Calculated properties

Crystal & Space group & Method & Remark & Highest Γ-point phonon frequency [1/cm] \\
\hline
orthorhombic lithium pertechnetate (LiTcO$_{4}$) & No. 63 & PBEsol & without LO-TO splitting & 947 \\